First-principles data

Compound  Symmetry  System  Method  Remark  Result
the gas-phase reaction ReCl3 → ReCl2 + Cl  -  -  r2SCAN-D4//PBE0-D3(BJ)  a ground state's spin is unsure  enthalpy of bond dissociation at 298 K 333.4 kJ mol⁻¹
alpha-quartz SiO2  P3221  Al on Si's site next to interstitial H, charge -1, spin 1/2, about C1 symmetry, nucleus: Al with 4 O at 1.72 to 1.73 Å, part of the defect, 2.44 Å from the atom with the most spin  HSE  this charge is never the stable one; the isotropic part lacks core polarization  smallest-magnitude principal value of the ²⁷Al hyperfine tensor -4.96 MHz; principal ²⁷Al hyperfine coupling of second-largest magnitude -7.50 MHz; ²⁷Al principal hyperfine constant Aii (largest in magnitude) -7.60 MHz
gaseous Te(vinyl)Cl  -  name: chloro(vinyl)tellurium  binary-encounter-Bethe (BEB) theory on Hartree-Fock orbitals with an ωB97M-V threshold  not checked against measurements  electron-impact TICS at 10 eV 0.534 Å²; electron-impact TICS at 12 eV 1.22 Å²; electron-impact TICS at 15 eV 2.97 Å²; electron-impact TICS at 20 eV 5.92 Å²; electron-impact TICS at 30 eV 9.77 Å²; electron-impact TICS at 50 eV 12.5 Å²
Sb-substituted W(100) (one host atom replaced in the top layer)  -  -  BEEF-vdW on rescaled rev-vdW-DF2 geometries  the same calculation in rev-vdW-DF2 missed its lab check on pure metals  Sb-on-W defect formation energy E_f (chemical potentials: gas-phase SbH3 − 3/2 H2 for Sb, elemental solid for W) -3.26 eV; segregation energy E_seg with respect to the same type of site at a depth of 4.6 Å (negative if this site is favoured) -4.49 eV
aqueous-phase [Si(C2H2O3)(OH)2(H2O)]  -  trigonal bipyramidal, singlet, ligand bound by 1 alcohol O and 1 carboxyl O; ligand, in any protonation state: glycolate  B3LYP-D4/C-PCM with 12 explicit outer waters  -  mean bond length from Si to the ligand's alcohol O 1.676 Å; average Si–O(carboxyl) bond length 1.827 Å; ⟨r(Si–OOH)⟩ 1.663 Å; mean bond length ⟨Si–Ow⟩ 1.819 Å; H-bond count with outer waters (solute as donor) 4; hydrogen-bond number NHB (donor: outer waters, acceptor: solute) 5
CH3OH* + Cl* -> CH3O* + HCl* on Mo (110)  -  -  harmonic transition-state theory on RPBE//rev-vdW-DF2  probably too high; no saddle, and the path may rise further  log10 of the forward rate constant in s⁻¹ at 200 °C, per site at unit coverages -0.4; log10 of the forward rate constant in s⁻¹ at 300 °C, per site at unit coverages 2.1; log10 of the forward rate constant in s⁻¹ at 400 °C, per site at unit coverages 3.8; log10 of the reverse reaction rate per site in s⁻¹ at unit coverages and 300 °C 9.0
IrF2(NH2) + F⁻ channel of DEA to gaseous IrF3(NH2)  -  -  ωB97M-V//ωB97X-D3(BJ)  not checked against measurements  thermochemical threshold at 0 K 0.24 eV
the reaction CH3CH(CH3)CH3* → CH3C(CH3)CH3* + H* on Ru(0001)  -  -  RPBE//rev-vdW-DF2  not checked against measurements  reaction energy for separately adsorbed reactants and products 0.67 eV
[OsO4(OH)2]²⁻(aq)  -  S = 0 state in an octahedral environment  B3LYP-D4/C-PCM with 12 explicit outer waters  -  mean Os–O(oxido) bond length 1.755 Å; ⟨r(Os–OOH)⟩ 2.146 Å; mean number of solute–H···OH₂ hydrogen bonds to the outer waters 0.0; avg. no. of H-bonds accepted from outer H₂O 7.7
5-layer stack of BN in Ab Ca Ab Ba Ab stacking  -  stacking notation starts at the bottom, capitals mark anions  r2SCAN+rVV10  -  interplanar spacing across the van der Waals gap between layers 1 and 2 from the bottom 3.275 Å; interplanar spacing across the van der Waals gap between layers 2 and 3 from the bottom 3.262 Å; interplanar spacing across the van der Waals gap between layers 3 and 4 from the bottom 3.273 Å; interplanar spacing across the van der Waals gap between layers 4 and 5 from the bottom 3.285 Å
slab model of the cubic HfO2 (110) surface (Fm-3m, free-standing, 5 cation layers)  -  bare slab, symmetry preserved  r2SCAN+rVV10  not checked against measurements; keeps its phase only while its symmetry is held  surface energy γ (mean of both faces) 1.99 J/m2; relative energy with the bulk monoclinic (P21/c) phase set to zero 1095.1 meV per cation; relative energy (vs. this slab's lowest-energy structure found) 109 meV per cation; magnitude of the vacuum-level step across the film 0.00 eV
oxygen vacancy in low-density amorphous InGaZnO4 (5.24 g/cm³)  -  168-atom supercell, sample 1  HSE06 + transition-state theory with r2SCAN prefactors  a learned potential made the glass; not checked against measurements; corrected for the glass's own relaxation  Arrhenius activation energy of the defect diffusivity (q = +2, 100–400 °C) 1.31 eV; log10 D0 (cm²/s), q = +2, 100–400 °C -2.1
H3O⁺-promoted hydrolysis of the Si–N bond of the Si3N4 model cluster Si(NHSiH3)2F-NHSiH3 in water  -  microsolvated by 3 extra waters, 1 mol/L etchant, associative route  PBE0-D3(BJ)/SMD//B3LYP-D4  this method missed its lab check; ωB97M-V's Si-N barriers are far below those from measured etch rates  Gibbs free energy barrier at 25 °C (largest rise from the reactants or any preceding minimum) 49.2 kJ mol⁻¹; decadic logarithm of the Eyring–Polanyi rate per bond in s⁻¹ at 25 °C with etchant at 1 mol dm⁻³ 4.2
2H-molybdenum diselenide  -  As in an interstitial position  r2SCAN+rVV10  the spin is unsure; a lower state may be missing  number of unpaired electrons per defect of charge +3 0.0; number of unpaired electrons per defect of charge +2 1; number of unpaired electrons per defect of charge -1 0.0; As local moment for q = +2 (PAW sphere) 0.25 μB
Sn in place of one Co atom 0.9 Å below the Co/Si-terminated CoSi(100) surface  -  Sn relaxes off the site  BEEF-vdW on rescaled rev-vdW-DF2 geometries  the same calculation in rev-vdW-DF2 missed its lab check on pure metals  segregation energy E_seg with respect to the same type of site at a depth of 4.3 Å (negative if this site is favoured) -4.27 eV
Ir (iridium)  Fm-3m, No. 225  pair of substitutional titanium atoms on the Ir sublattice, 108-site supercell, pair separation 2.86 Å, lattice-site separation 2.72 Å, 4 common host neighbors  r²SCAN  -  change in relaxation volume upon pair formation 0.4 Å³; maximum host-atom displacement 0.03 Å; net Bader charge of titanium 1.55 e; shortest Ti-Ir interatomic distance 2.65 Å; offset Δr(Ti) from the lattice site 0.07 Å
Cl2 adsorbate on Si(111) with a complete Si–H termination layer  -  intact molecule, surface coverage 0.87 nm^-2  RPBE-D3//r2SCAN+rVV10  not checked against measurements; at best metastable, as a reacted form is lower in r2SCAN+rVV10  E_ads (negative for stable adsorption) -0.20 eV
beta-silicon nitride  -  P replacing Si, charge +1, atom: Si with 4 N at 1.72 to 1.79 Å, 2.9 Å from the defect  HSE06 ΔSCF on r2SCAN geometries  such values missed their lab check; the frozen core may make Si's shifts 10 to 20% too large  Si 2p core-level shift (CLS) referenced to the ideal bulk crystal 0.72 eV
TiOsSi  Ima2  r2SCAN structure, axes c < a < b  LAK  -  ballistic-limit conductance per cross-sectional area, current crossing the (111) plane 0.208 ×10¹⁵ S/m²
LaF3(0001)  -  ligand transfer F* + Al(CH3)3 → CH3* + AlF(CH3)2, which hands CH3 to a top La atom (originally bonded to 9 F), 1.33 nm² cell  ωB97M-V//r2SCAN+rVV10  not checked against measurements  adsorption energy E_ads prior to reaction, with negative values for exothermic adsorption -1.55 eV; ΔE_rxn (separated reactants → adsorbed products, before desorption) -0.27 eV
the gas-phase reaction Se(iBu)2 → Se(iBu) + iBu  -  -  a collision-limit estimate on ωB97M-V//PBE0-D3(BJ)  not checked against measurements  upper-bound log10 k(p→∞) at 200 °C, with k in s⁻¹ -8.9; upper-bound log10 k(p→∞) at 300 °C, with k in s⁻¹ -3.7; upper-bound log10 k(p→∞) at 400 °C, with k in s⁻¹ 0.0
gas-phase reaction Al(N(CH3)2)2Cp → Al(N(CH3)2)Cp + N(CH3)2  -  -  ωB97M(2)//PBE0-D3(BJ)  not checked against measurements  reaction enthalpy at 298 K 358.3 kJ mol⁻¹
180° polarization domain wall on the (100) plane of orthorhombic ZrO2 (space group No. 29, Pca2_1)  -  tetragonal mode not reversed, polar layers unshifted, strain ⊥ P: 0% along a, +3% along b  HSE06 on r2SCAN+rVV10 geometries  not checked against measurements  calculated band gap (of a single domain, on the supercell's k-mesh) 5.44 eV; calculated band gap (with the walls, on the supercell's k-mesh) 5.39 eV; VBM position relative to the single-domain VBM 0.00 eV; conduction band edge relative to a single domain's -0.05 eV
In-Ga-Zn oxide (amorphous, 3:1:1 metal atomic ratio)  -  O atom (bonded to 3 In and 1 Zn at 2.04 to 2.28 Å), no defects, quench #4  LAK on r2SCAN geometries  such values missed their lab check; a learned potential made the glass  ¹⁷O quadrupole coupling constant (C_Q) 2.45 MHz